Simulation summary

r²SCAN+U predicts that BiNiPoO6 in P-31c has a cell volume per atom of 12.9 Å^3/atom. r2SCAN meta-GGA predicts that Y8AuGe5 in I-4 has a cell volume per atom of 24.8 Å^3/atom. r2SCAN meta-GGA predicts that MoCrFe4 in F-43m has a cell volume per atom of 12.8 Å^3/atom. r2SCAN meta-GGA predicts that La2FeRuSi2 in P-4m2 has a cell volume per atom of 20.9 Å^3/atom.